Calculations on GeSi2O6 (space group C2) with DFT (r2SCAN) yield a volume per atom of 12.9 Å³ per atom.

With DFT (PBEsol), we obtain for a (110) slab of scandium magnesium carbide (Sc₆Mg₂C) (space group Fm3̄m) a surface energy σ of 1.46 J/m^2.

With DFT (r2SCAN), we obtain for the (100) surface of Li3CrV2O6 (space group C2/m) a cation-site CO adsorption energy of -0.85 eV.

With DFT (r2SCAN), we obtain for Sc2Ge2O7 (space group Fd-3m) a depth of the hole polaron level of 1.57 eV and an EST(h⁺) of 0.549 eV.

Calculations on HfTaAs (space group Pnma) (compare: mixture) with RPBE against the same mixture relaxed again yield an energy above the competing-phase mixture (RPBE) of -21 meV per atom.

Calculations on calcium platinum tin oxide (Ca₇Pt₂₄SnO₄₈) (space group Cmmm) with DFT (r2SCAN) yield a formation energy of -1.18 eV per atom.

Calculations on a chalcopyrite AgGaS₂(110) slab with r2SCAN+rVV10 yield an IP of 6.27 eV.

With DFT (r2SCAN), we obtain for Lu₇Y₈WO₂₀(O₂)₆ (space group P1) a formation energy of -3.14 eV per atom.

With DFT (r2SCAN), we obtain for Sr2CuTeO6 (space group I4/m) a net magnetization of 0.00 μ_B/atom.

Calculations on the (101) surface of MnFeSn4 (space group I422) with DFT (r2SCAN) yield a surface energy σ of 0.71 J/m^2.

With DFT (r2SCAN), we obtain for AlB2-type HfB2 (space group P6/mmm) a net magnetization of 0.00 μ_B/atom.

With DFT (r2SCAN), we obtain for Sc₂Ni₂In intermetallic (space group Cmmm) a bulk modulus K of 99 GPa.